DFT results

AgBaS2ScSe [Cmcm, No. 63], (110) facet, 7.7 Å film by MS-B86bl → electron affinity 2.21 eV
Hg2MgSeTe2 [Cm, No. 8], (010) facet, 9.0 Å film by HISS+SOC → electron affinity 3.94 eV
HfTiS2Se2 [C2/m], sheet, 2 layers by r2SCAN meta-GGA → electron affinity 5.54 eV
Al2As2GaSb [Imm2, No. 44], (010) facet, 18.5 Å film by r2SCAN+D3(BJ)-ATM → electron affinity 4.02 eV
AgF6K [R-3m, No. 166], (11-20) facet, 3.8 Å film by DFT (PBEsol) → electron affinity 7.82 eV
MnBiS2Cl [Pnma], (010) surface, 5.7 Å film by r2SCAN meta-GGA (remark: not the ground state) → electron affinity 4.35 eV
ordered ZrSe1.5Te0.5, isolated sheet by rMGGAC → electron affinity 5.03 eV
CuF6Pt [R-3, No. 148], (10-10) facet, 7.2 Å film by r2SCAN+rVV10 → electron affinity 8.33 eV